Simulation summary

compound	space group	case	method	result
AgHS	Aem2, #39	two-dimensional crystal, 2-layer	rev-vdW-DF2	hole effective mass (harmonic mean over directions) 0.404 mₑ
ordered CsCdBr2.5Cl0.5	I4/mmm, #139	-	PET-OMAD-S (machine-learned potential)	arithmetic mean of the Voigt and Reuss shear moduli 13.75 GPa; aggregate Young's modulus Y (VRH) 35.75 GPa; highest Γ-point phonon frequency of the simulation cell 216.5 cm^-1; formation energy referenced to the Pm-3m phases of CsCdCl3 and CsCdBr3 2.877 meV atom⁻¹; Poisson's ratio ν_H in the Hill approximation 0.300; longitudinal sound speed in the polycrystalline material 3.175 km/s
AuCu(101) surface	I4_1/amd, #141	10.3-Å-thick slab	rev-vdW-DF2	WF 5.04 eV
NbIr8	I4/mmm	-	LDA	calculated bandgap energy 0.00 eV